Simulation summary

At the r²SCAN level, an In atom (with a share of the trapped electrons; neighbours O at 2.11, 2.14 and 2.37 Å; nearest metal In at 3.08 Å; 1.81 Å from the defect) at an O vacancy (charge 0; the missing O was bonded to 2 In and 1 Ga; nearest metals In at 1.7 Å, In at 1.8 Å, Ga at 2.4 Å, Ga at 3.5 Å and In at 3.7 Å) in a-InGaZnO4 model prepared by cooling at 270 K/ps (remark: a learned potential made the glass; includes a lasting rearrangement of the glass) shows a ns(defect) − ns(no defect) within the same atom's sphere of 0.18.